DFT results

1. a-In-Ga-O (cation ratio In:Ga = 2:1), O atom (bonded to 3 In and 1 Ga; 2.66 Å from the defect) at an O vacancy (charge +2; the missing O was bonded to 1 In and 2 Ga; nearest metals Ga at 2.1 Å, In at 2.4 Å, Ga at 2.6 Å, In at 3.3 Å and In at 3.3 Å): r2SCAN (remark: not checked against measurements; a learned potential made the glass; without the cell's charged background, about 0.2 eV higher per unit of positive charge; with the core hole its sign may differ) initial-state O 1s binding-energy shift (relative to its element's mean in the defect-free film) 0.33 eV, initial-state O 1s binding-energy shift (relative to the same atom without the defect) 0.26 eV
2. a-In-Ga-O (cation ratio In:Ga = 1:1), O atom (bonded to 2 In and 1 Ga; 3.60 Å from the defect) at an O vacancy (charge +2; the missing O was bonded to 1 In and 2 Ga; nearest metals Ga at 2.3 Å, Ga at 2.3 Å, Ga at 2.6 Å, Ga at 2.8 Å and In at 3.1 Å): r2SCAN (remark: not checked against measurements; a learned potential made the glass; without the cell's charged background, about 0.2 eV higher per unit of positive charge; with the core hole its sign may differ) initial-state O 1s binding-energy shift (relative to its element's mean in the defect-free film) -0.05 eV, initial-state O 1s binding-energy shift (relative to the same atom without the defect) -0.09 eV
3. amorphous InGaZnO4 (cooled at 270 K/ps), O atom (bonded to 3 In and 1 Ga; 2.52 Å from the defect) at an O vacancy holding one H (charge +1; as H on metal; the missing O was bonded to 2 In, 1 Ga and 1 Zn; nearest metals In at 2.0 Å, Zn at 2.2 Å, In at 2.8 Å, Ga at 3.3 Å and Ga at 3.5 Å): r2SCAN (remark: not checked against measurements; a learned potential made the glass; includes a lasting rearrangement of the glass; without the cell's charged background, about 0.2 eV higher per unit of positive charge; with the core hole its sign may differ) initial-state O 1s binding-energy shift (relative to its element's mean in the defect-free film) 0.03 eV, initial-state O 1s binding-energy shift (relative to the same atom without the defect) -0.05 eV
4. a-In-Zn-O (cation ratio In:Zn = 1:5), O atom (bonded to 4 Zn; 2.71 Å from the defect) at interstitial H (charge +1; as a hydroxyl; nearest metals Zn at 2.4 Å, Zn at 2.5 Å, Zn at 2.5 Å, Zn at 2.6 Å and Zn at 2.7 Å): r2SCAN (remark: not checked against measurements; a learned potential made the glass; includes a lasting rearrangement of the glass; without the cell's charged background, about 0.2 eV higher per unit of positive charge; with the core hole its sign may differ) initial-state O 1s binding-energy shift (relative to its element's mean in the defect-free film) 0.34 eV, initial-state O 1s binding-energy shift (relative to the same atom without the defect) 0.11 eV
5. a-In-Ga-O (cation ratio In:Ga = 1:2), O atom (neighbours Ga at 1.90 Å (which has 4 O), Ga at 2.06 Å (5 O), Ga at 2.09 Å (5 O), In at 2.32 Å (6 O); 2.08 Å from the defect) at an O vacancy holding one H (charge +1; as H on metal; the missing O was bonded to 1 In and 3 Ga; nearest metals Ga at 2.1 Å, Ga at 2.1 Å, In at 2.2 Å, Ga at 2.4 Å and Ga at 3.2 Å): r2SCAN (remark: not checked against measurements; a learned potential made the glass; without the cell's charged background, about 0.2 eV higher per unit of positive charge; with the core hole its sign may differ) initial-state O 1s binding-energy shift (relative to its element's mean in the defect-free film) 1.07 eV, initial-state O 1s binding-energy shift (relative to the same atom without the defect) 0.67 eV
6. amorphous In-Ga-Zn-O (In:Ga:Zn = 1:3:6), O atom (bonded to 2 Ga and 2 Zn; 2.74 Å from the defect) at an O vacancy (charge 0; the missing O was bonded to 1 In, 1 Ga and 2 Zn; nearest metals Ga at 1.7 Å, Zn at 1.7 Å, Zn at 1.9 Å, In at 2.8 Å and Ga at 3.5 Å): r2SCAN (remark: not checked against measurements; a learned potential made the glass; with the core hole its sign may differ) initial-state O 1s binding-energy shift (relative to its element's mean in the defect-free film) 0.40 eV, initial-state O 1s binding-energy shift (relative to the same atom without the defect) -0.12 eV
7. a-In-Zn-O (cation ratio In:Zn = 1:2), O atom (bonded to 2 In and 1 Zn; 3.51 Å from the defect) at an O vacancy (charge +2; the missing O was bonded to 4 In; nearest metals In at 2.4 Å, In at 2.4 Å, In at 2.5 Å, In at 2.7 Å and Zn at 3.0 Å): r2SCAN (remark: not checked against measurements; a learned potential made the glass; the structure isn't a minimum in HSE06; without the cell's charged background, about 0.2 eV higher per unit of positive charge; with the core hole its sign may differ) initial-state O 1s binding-energy shift (relative to its element's mean in the defect-free film) -0.34 eV, initial-state O 1s binding-energy shift (relative to the same atom without the defect) 0.12 eV
8. amorphous In-Ga-Zn oxide (In:Ga:Zn = 5:1:6), O atom (bonded to 4 In; to 3 In and 1 Zn without the defect; 3.39 Å from the defect) at an O vacancy holding one H (charge -1; as H on metal; the missing O was bonded to 2 In and 2 Zn; nearest metals In at 1.6 Å, In at 1.9 Å, In at 2.5 Å, Zn at 2.5 Å and Zn at 2.8 Å): r2SCAN (remark: not checked against measurements; a learned potential made the glass; it may ionize in a larger cell; metals trap two of the electrons, and in HSE06 such forms are almost never as stable as charge +1; includes a lasting rearrangement of the glass; without the cell's charged background, about 0.2 eV higher per unit of positive charge; with the core hole its sign may differ) initial-state O 1s binding-energy shift (relative to its element's mean in the defect-free film) -0.28 eV, initial-state O 1s binding-energy shift (relative to the same atom without the defect) -0.28 eV
9. amorphous In-Ga-Zn oxide (In:Ga:Zn = 2:1:1), O atom (bonded to 3 In and 1 Ga; 3.15 Å from the defect) at an O vacancy holding one H (charge +1; as H on metal; the missing O was bonded to 2 Ga and 1 Zn; nearest metals Ga at 1.9 Å, Zn at 1.9 Å, Ga at 2.4 Å, Ga at 2.4 Å and Ga at 3.4 Å): r2SCAN (remark: not checked against measurements; a learned potential made the glass; without the cell's charged background, about 0.2 eV higher per unit of positive charge; with the core hole its sign may differ) initial-state O 1s binding-energy shift (relative to its element's mean in the defect-free film) 0.49 eV, initial-state O 1s binding-energy shift (relative to the same atom without the defect) 0.06 eV
10. amorphous In-Ga-Zn-O (In:Ga:Zn = 5:1:3), O atom (bonded to 3 In and 1 Zn; 3.26 Å from the defect) at an O vacancy (charge 0; the missing O was bonded to 2 In and 2 Zn; nearest metals In at 1.4 Å, Zn at 1.8 Å, Zn at 2.6 Å, In at 2.6 Å and Zn at 3.1 Å): r2SCAN (remark: not checked against measurements; a learned potential made the glass; with the core hole its sign may differ) initial-state O 1s binding-energy shift (relative to its element's mean in the defect-free film) 0.02 eV, initial-state O 1s binding-energy shift (relative to the same atom without the defect) 0.12 eV
11. amorphous In-Ga-Zn oxide (In:Ga:Zn = 3:2:1), O atom (bonded to 3 In and 1 Ga; 2.40 Å from the defect) at interstitial H (charge -1; as H on metal; nearest metals Ga at 1.8 Å, In at 2.0 Å, Zn at 2.4 Å, In at 2.5 Å and Ga at 2.8 Å): r2SCAN (remark: not checked against measurements; a learned potential made the glass; usually not the lowest form at this charge; includes a lasting rearrangement of the glass; without the cell's charged background, about 0.2 eV higher per unit of positive charge; with the core hole its sign may differ) initial-state O 1s binding-energy shift (relative to its element's mean in the defect-free film) 0.28 eV, initial-state O 1s binding-energy shift (relative to the same atom without the defect) -0.38 eV
12. amorphous In-Ga-Zn oxide (In:Ga:Zn = 1:3:2), O atom (bonded to 1 In, 1 Ga and 1 Zn; 3.64 Å from the defect) at interstitial H (charge -1; as H on metal; nearest metals Zn at 1.7 Å, Zn at 1.7 Å, Ga at 2.8 Å, Ga at 3.0 Å and Ga at 3.4 Å): r2SCAN (remark: not checked against measurements; a learned potential made the glass; usually not the lowest form at this charge; without the cell's charged background, about 0.2 eV higher per unit of positive charge; with the core hole its sign may differ) initial-state O 1s binding-energy shift (relative to its element's mean in the defect-free film) -0.28 eV, initial-state O 1s binding-energy shift (relative to the same atom without the defect) -0.10 eV
13. amorphous In-Ga-Zn-O (In:Ga:Zn = 10:1:1), O atom (of a hydroxyl; neighbours In at 2.08 Å (which has 5 O), In at 2.20 Å (6 O), In at 2.58 Å (7 O); H at 0.990 Å; 0.99 Å from the defect) at interstitial H (charge -1; as a hydroxyl; nearest metals In at 2.6 Å, In at 2.7 Å, In at 2.7 Å, In at 2.8 Å and In at 2.9 Å): r2SCAN (remark: not checked against measurements; a learned potential made the glass; it may ionize in a larger cell; metals trap two of the electrons, and in HSE06 such forms are almost never as stable as charge +1; without the cell's charged background, about 0.2 eV higher per unit of positive charge; with the core hole its sign may differ) initial-state O 1s binding-energy shift (relative to its element's mean in the defect-free film) -0.03 eV, initial-state O 1s binding-energy shift (relative to the same atom without the defect) -0.03 eV
14. amorphous In-Ga-Zn-O (In:Ga:Zn = 4:1:1), O atom (neighbours Ga at 1.91 Å (which has 4 O), Zn at 2.04 Å (4 O), In at 2.14 Å (5 O), In at 2.21 Å (6 O); 3.8 Å from the defect) at an O vacancy (charge +2; the missing O was bonded to 2 In, 1 Ga and 1 Zn; nearest metals Ga at 2.3 Å, In at 2.3 Å, In at 2.5 Å, Zn at 2.7 Å and In at 3.6 Å): r2SCAN (remark: not checked against measurements; a learned potential made the glass; includes a lasting rearrangement of the glass; without the cell's charged background, about 0.2 eV higher per unit of positive charge; with the core hole its sign may differ) initial-state O 1s binding-energy shift (relative to its element's mean in the defect-free film) 0.70 eV, initial-state O 1s binding-energy shift (relative to the same atom without the defect) 0.68 eV
15. amorphous Ga2O3, O atom (bonded to 3 Ga; 3.90 Å from the defect) at interstitial H (charge -1; as a hydroxyl; nearest metals Ga at 2.4 Å, Ga at 2.4 Å, Ga at 2.8 Å, Ga at 3.2 Å and Ga at 3.4 Å): r2SCAN (remark: not checked against measurements; a learned potential made the glass; metals trap two of the electrons, and in HSE06 such forms are almost never as stable as charge +1; includes a lasting rearrangement of the glass; without the cell's charged background, about 0.2 eV higher per unit of positive charge; with the core hole its sign may differ) initial-state O 1s binding-energy shift (relative to its element's mean in the defect-free film) -0.38 eV, initial-state O 1s binding-energy shift (relative to the same atom without the defect) 0.07 eV
16. amorphous In-Zn oxide (In:Zn = 2:1), O atom (bonded to 3 In and 1 Zn; 3.32 Å from the defect) at interstitial H (charge -1; as a hydroxyl; nearest metals Zn at 2.5 Å, Zn at 2.6 Å, In at 2.6 Å, In at 2.6 Å and In at 2.8 Å): r2SCAN (remark: not checked against measurements; a learned potential made the glass; it may ionize in a larger cell; metals trap two of the electrons, and in HSE06 such forms are almost never as stable as charge +1; includes a lasting rearrangement of the glass; without the cell's charged background, about 0.2 eV higher per unit of positive charge; with the core hole its sign may differ) initial-state O 1s binding-energy shift (relative to its element's mean in the defect-free film) -0.12 eV, initial-state O 1s binding-energy shift (relative to the same atom without the defect) -0.39 eV
17. amorphous In-Ga oxide (In:Ga = 3:1), O atom (bonded to 4 In; 3.19 Å from the defect) at an O vacancy holding one H (charge -1; as H on metal; the missing O was bonded to 1 In and 2 Ga; nearest metals Ga at 1.8 Å, In at 2.0 Å, Ga at 2.7 Å, Ga at 3.0 Å and Ga at 3.5 Å): r2SCAN (remark: not checked against measurements; a learned potential made the glass; it may ionize in a larger cell; metals trap two of the electrons, and in HSE06 such forms are almost never as stable as charge +1; without the cell's charged background, about 0.2 eV higher per unit of positive charge; with the core hole its sign may differ) initial-state O 1s binding-energy shift (relative to its element's mean in the defect-free film) -0.43 eV, initial-state O 1s binding-energy shift (relative to the same atom without the defect) -0.15 eV
18. amorphous In-Zn oxide (In:Zn = 1:1), O atom (bonded to 1 In and 3 Zn; 3.66 Å from the defect) at an O vacancy (charge 0; the missing O was bonded to 1 In and 3 Zn; nearest metals Zn at 1.4 Å, Zn at 1.8 Å, Zn at 1.9 Å, In at 2.3 Å and Zn at 3.0 Å): r2SCAN (remark: not checked against measurements; a learned potential made the glass; with the core hole its sign may differ) initial-state O 1s binding-energy shift (relative to its element's mean in the defect-free film) -0.68 eV, initial-state O 1s binding-energy shift (relative to the same atom without the defect) -0.04 eV
19. amorphous In-Ga-Zn-O (In:Ga:Zn = 3:1:1), O atom (bonded to 4 In; 3.05 Å from the defect) at an O vacancy holding one H (charge +1; as H on metal; the missing O was bonded to 3 In; nearest metals In at 2.0 Å, In at 2.1 Å, In at 2.2 Å, In at 3.2 Å and Ga at 3.6 Å): r2SCAN (remark: not checked against measurements; a learned potential made the glass; without the cell's charged background, about 0.2 eV higher per unit of positive charge; with the core hole its sign may differ) initial-state O 1s binding-energy shift (relative to its element's mean in the defect-free film) -0.01 eV, initial-state O 1s binding-energy shift (relative to the same atom without the defect) 0.08 eV
20. amorphous In-Zn oxide (In:Zn = 1:3), O atom (bonded to 2 In and 2 Zn; 3.33 Å from the defect) at interstitial H (charge +1; as a hydroxyl; nearest metals Zn at 2.5 Å, Zn at 2.5 Å, Zn at 2.5 Å, Zn at 2.6 Å and Zn at 2.7 Å): r2SCAN (remark: not checked against measurements; a learned potential made the glass; without the cell's charged background, about 0.2 eV higher per unit of positive charge; with the core hole its sign may differ) initial-state O 1s binding-energy shift (relative to its element's mean in the defect-free film) -0.03 eV, initial-state O 1s binding-energy shift (relative to the same atom without the defect) -0.01 eV
21. a-In-Ga-O (cation ratio In:Ga = 1:5), O atom (bonded to 1 In and 3 Ga; 3.97 Å from the defect) at an O vacancy holding one H (charge -1; as H on metal; the missing O was bonded to 3 Ga; nearest metals Ga at 1.9 Å, Ga at 2.0 Å, Ga at 2.6 Å, Ga at 3.2 Å and Ga at 3.4 Å): r2SCAN (remark: not checked against measurements; a learned potential made the glass; metals trap two of the electrons, and in HSE06 such forms are almost never as stable as charge +1; without the cell's charged background, about 0.2 eV higher per unit of positive charge; with the core hole its sign may differ) initial-state O 1s binding-energy shift (relative to its element's mean in the defect-free film) 0.43 eV, initial-state O 1s binding-energy shift (relative to the same atom without the defect) 0.04 eV
22. a-Ga-Zn-O (cation ratio Ga:Zn = 1:2), O atom (neighbours Ga at 1.85 Å (which has 4 O), Zn at 1.97 Å (3 O), Zn at 2.06 Å (3 O), Zn at 2.09 Å (5 O); 2.75 Å from the defect) at an O vacancy (charge 0; the missing O was bonded to 1 Ga and 2 Zn; nearest metals Ga at 1.5 Å, Zn at 1.6 Å, Zn at 2.0 Å, Ga at 3.1 Å and Zn at 3.6 Å): r2SCAN (remark: not checked against measurements; a learned potential made the glass; with the core hole its sign may differ) initial-state O 1s binding-energy shift (relative to its element's mean in the defect-free film) -0.20 eV, initial-state O 1s binding-energy shift (relative to the same atom without the defect) 0.25 eV
23. amorphous In-Ga-Zn-O (In:Ga:Zn = 1:1:2), O atom (bonded to 1 In and 2 Zn; 3.43 Å from the defect) at an O vacancy (charge +2; the missing O was bonded to 2 Ga and 1 Zn; nearest metals Ga at 2.1 Å, Zn at 2.4 Å, Zn at 3.1 Å, Ga at 3.2 Å and Zn at 3.5 Å): r2SCAN (remark: not checked against measurements; a learned potential made the glass; without the cell's charged background, about 0.2 eV higher per unit of positive charge; with the core hole its sign may differ) initial-state O 1s binding-energy shift (relative to its element's mean in the defect-free film) -0.12 eV, initial-state O 1s binding-energy shift (relative to the same atom without the defect) -0.01 eV
24. amorphous In-Ga-Zn oxide (In:Ga:Zn = 1:2:1), O atom (bonded to 2 Ga and 1 Zn; 2.91 Å from the defect) at an O vacancy holding one H (charge -1; as H on metal; the missing O was bonded to 1 Ga and 3 Zn; nearest metals Zn at 1.7 Å, Zn at 1.8 Å, Zn at 2.3 Å, Ga at 2.8 Å and In at 3.5 Å): r2SCAN (remark: not checked against measurements; a learned potential made the glass; metals trap two of the electrons, and in HSE06 such forms are almost never as stable as charge +1; without the cell's charged background, about 0.2 eV higher per unit of positive charge; with the core hole its sign may differ) initial-state O 1s binding-energy shift (relative to its element's mean in the defect-free film) -0.11 eV, initial-state O 1s binding-energy shift (relative to the same atom without the defect) -0.10 eV